DFT results

We ran r2SCAN meta-GGA on a Zn atom (neighbours O at 1.94, 1.98, 2.14 and 2.19 Å; nearest metal Ga at 2.70 Å; 6.2 Å from the defect) at an O vacancy holding one H (charge 0; as H on metal; the missing O was bonded to 1 In, 2 Ga and 1 Zn; nearest metals Ga at 1.8 Å, Zn at 2.1 Å, In at 2.3 Å, Ga at 2.4 Å and In at 3.3 Å) in amorphous form of InGaZnO4 (remark: a learned potential made the glass; it may ionize in a larger cell; this form is never the stable one in HSE06) and found that its s-projected atomic spin population (PAW sphere) is 0.031 electrons, its α minus β p-electron population in the atom's PAW sphere is 0.028 electrons and its l = 2 spin population in the atom's PAW augmentation sphere is 0.010 electrons.
When bulk GaSb (F-43m) in which 3.12% of the gallium sites are occupied by calcium (impurity density 5.5×10²⁰ cm⁻³) (neutral dopants repeated periodically, r2SCAN-rVV10 lattice constants of the undoped host, site symmetry 3m, SOC neglected) is calculated with LAK on r2SCAN geometries (remark: not checked against measurements; another form is close in energy, and other methods may prefer it), the band velocity at the Fermi surface normalized to the undoped band's (corrected for the dopant array's band folding) is 0.90, the band-unfolding weight on the Fermi surface is 75 %, the Ca character of the band at the Fermi surface is 1.1 % and the band weight on replaced host atom (undoped, at FS) is 0.8 %.